When tricarbonyl(trimethylenemethane)ruthenium adsorbed on a full inhibitor layer of butyltrihydroxysilane (bound by Si(nBu)(OH)3 → SiC4H11O3* + ½ H2; 5.4 per nm²) on bare Cu(111) (1.48 nm² cell, gas at 10 Pa) is calculated with transition-state theory on rev-vdW-DF2//r2SCAN+rVV10 (remark: not checked against measurements; the reference layer relaxed to a lower form; with estimated vibrations), the log10 θ_mol,eq (fractional, non-reactive) at 250 °C is -12.3.
We ran transition-state theory on optB88-vdW//r2SCAN+rVV10 on bis(tert-butylimido)bis(dimethylamido)molybdenum adsorbed on a full inhibitor layer of aniline (bound by aniline → C6H6N* + ½ H2; 2.7 per nm²) on bare tungsten(110) (in-plane cell area 1.48 nm², pressure of the gas 10 Pa) (remark: not checked against measurements; with estimated vibrations) and found that its log10 θ_mol,eq (fractional, non-reactive) at 250 °C is -4.4.
We ran transition-state theory on rev-vdW-DF2//r2SCAN+rVV10 on bis(1-dimethylamino-2-propoxo)nickel adsorbed on a full inhibitor layer of (dimethylamino)trimethylsilane (bound by SiMe3(NMe2) + H* → SiC3H9* + C2H7N; 2.8 per nm²) on amorphous SiO2 surface with an OH density of 4.1 nm⁻² (in-plane cell area 1.45 nm², pressure of the gas 10 Pa) (remark: not checked against measurements; crowded by its periodic images; one patch of a glass that a learned potential made; the slab has a lower form; with estimated vibrations) and found that its log10 θ_mol,eq (fractional, non-reactive) at 250 °C is -10.6.
When bis(ethylcyclopentadienyl)ruthenium adsorbed on a full inhibitor layer of 1,3-diisopropylimidazol-2-ylidene (bound by IiPr → C9H15N2* + ½ H2; 1.9 per nm²), less one molecule per cell, on bare ruthenium(0001) (in-plane cell area 1.57 nm², pressure of the gas 10 Pa) is calculated with transition-state theory on optB88-vdW//r2SCAN+rVV10 (remark: not checked against measurements; with estimated vibrations), the log10 θ_mol,eq (fractional, non-reactive) at 250 °C is -4.2.
When tetrakis(ethylmethylamido)hafnium adsorbed on bare TaN(100) (cubic, distorted) (in-plane cell area 1.54 nm², pressure of the gas 10 Pa) is calculated with transition-state theory on optB88-vdW//r2SCAN+rVV10 (remark: not checked against measurements; a structure isn't fully relaxed; its electronic state is in doubt; the ideal slab's distortion is peculiar to this cell), the log10 θ_mol,eq (fractional, non-reactive) at 250 °C is 0.0.
We ran transition-state theory on optB88-vdW//r2SCAN+rVV10 on HfCl4 adsorbed on a full inhibitor layer of aniline (bound by aniline + OH* → C6H6N* + H2O; 4.6 per nm²) on hydroxylated monoclinic HfO2(-111), with 2.3 terminal OH and 2.3 bridging OH per nm² (1.31 nm² cell, gas at 10 Pa) (remark: not checked against measurements; with estimated vibrations) and found that its log10 θ_mol,eq (fractional, non-reactive) at 250 °C is -9.0.
We ran transition-state theory on optB88-vdW//r2SCAN+rVV10 on H2O adsorbed on a full inhibitor layer of 1,2,4-triazole (bound by triazole + NH2* → C2H2N3* + NH3; 3.4 per nm²) on amorphous Si3N4, surface groups: 4.3 NH2/nm² + 4.3 NH/nm² (in-plane cell area 1.16 nm², pressure of the gas 10 Pa) (remark: r2SCAN+rVV10 missed its lab check on layers' densities and losses; one patch of a glass that a learned potential made; the slab has a lower form) and found that its log10 θ_mol,eq (fractional, non-reactive) at 250 °C is -5.6.
We ran transition-state theory on r2SCAN+rVV10 on bis(ethylcyclopentadienyl)ruthenium adsorbed on a full inhibitor layer of 2,2,6,6-tetramethyl-3,5-heptanedione (enol) (bound by Hthd → C11H19O2* + ½ H2; 1.7 per nm²), less one molecule per cell, on bare TiN(100) (1.78 nm² cell, gas at 10 Pa) (remark: not checked against measurements; with estimated vibrations) and found that its log10 θ_mol,eq (fractional, non-reactive) at 250 °C is -1.8.
When tricarbonyl(trimethylenemethane)ruthenium adsorbed on a full inhibitor layer of aniline (bound by aniline → C6H6N* + ½ H2; 3.0 per nm²) on bare rhodium(111) (in-plane cell area 0.99 nm², pressure of the gas 10 Pa) is calculated with transition-state theory on optB88-vdW//r2SCAN+rVV10 (remark: not checked against measurements; its electronic state is in doubt; r2SCAN+rVV10's magnetism here may be an artefact; with estimated vibrations), the log10 θ_mol,eq (fractional, non-reactive) at 250 °C is -5.7.
We ran transition-state theory on ωB97M-V//r2SCAN+rVV10 on tricarbonyl(trimethylenemethane)ruthenium adsorbed on a full inhibitor layer of butylphosphonic acid (bound by BuPO3H2 + OH* → PC4H10O3* + H2O; 4.7 per nm²) on amorphous Ta2O5 with 4.7 OH per nm² (1.27 nm² cell, gas at 10 Pa) (remark: not checked against measurements; one patch of a glass that a learned potential made; the slab has a lower form; with estimated vibrations) and found that its log10 θ_mol,eq (fractional, non-reactive) at 250 °C is -8.4.
We ran transition-state theory on r2SCAN+rVV10 on MoF6 adsorbed on NiAl(110) (clean surface) (in-plane cell area 0.92 nm², pressure of the gas 10 Pa) (remark: not checked against measurements; the adsorbed molecule has a nearly broken bond) and found that its log10 θ_mol,eq (fractional, non-reactive) at 250 °C is 0.0.
When MoCl5 adsorbed on a full inhibitor layer of benzoic acid (bound by PhCOOH → C7H5O2* + ½ H2; 2.0 per nm²) on bare Mo(110) (1.54 nm² cell, gas at 10 Pa) is calculated with transition-state theory on r2SCAN+rVV10 (remark: not checked against measurements; with estimated vibrations), the log10 θ_mol,eq (fractional, non-reactive) at 400 °C is 0.0.
When MoCl5 adsorbed on a full inhibitor layer of butanal (bound by butanal + H* → C4H9O*; 3.0 per nm²), less one molecule per cell, on hydroxylated monoclinic ZrO2 (-111) surface with a bridging OH density of 4.5 nm⁻² (in-plane cell area 1.33 nm², pressure of the gas 10 Pa) is calculated with transition-state theory on rev-vdW-DF2//r2SCAN+rVV10 (remark: not checked against measurements; with estimated vibrations), the log10 θ_mol,eq (fractional, non-reactive) at 400 °C is -4.7.
We ran transition-state theory on rev-vdW-DF2//r2SCAN+rVV10 on bis(cyclopentadienyl)ruthenium adsorbed on silicon (100)-(2×1) surface in which every dimer carries one OH group and one hydrogen atom (OH always on the same side of the row) (in-plane cell area 1.18 nm², pressure of the gas 10 Pa) (remark: not checked against measurements) and found that its log10 θ_mol,eq (fractional, non-reactive) at 250 °C is -6.1.
We ran transition-state theory on rev-vdW-DF2//r2SCAN+rVV10 on bis(ethylbenzene)molybdenum adsorbed on bare C54-TiSi2(001) slab (in-plane cell area 1.57 nm², pressure of the gas 10 Pa) (remark: not checked against measurements; a structure isn't fully relaxed; the adsorbed molecule has a nearly broken bond; the slab has a lower form) and found that its log10 θ_mol,eq (fractional, non-reactive) at 250 °C is 0.0.